Simulation summary

Task: estimate the DFT (r2SCAN) result for an Al1 Ga1 Li1 O6 Sb1(010) slab (No. 33).
Answer: semilocal ionisation energy 7.99 eV and semilocal electron affinity 4.68 eV

Q: What does r2SCAN+rVV10 give for a F18 Hg2 Pd1 Sb2(0001) slab (No. 147)?
A: The semilocal ionisation energy is 10.56 eV and the semilocal electron affinity is 8.11 eV.

Q: What does DFT (r2SCAN) give for an Ag1 B1 Cd2 S4(102) slab (No. 121)?
A: The semilocal ionisation energy is 5.86 eV and the semilocal electron affinity is 4.24 eV.

Q: What does r2SCAN+rVV10 give for an Al4 Cu1 F30 In5(001) slab (No. 2)?
A: The semilocal ionisation energy is 10.94 eV and the semilocal electron affinity is 8.72 eV.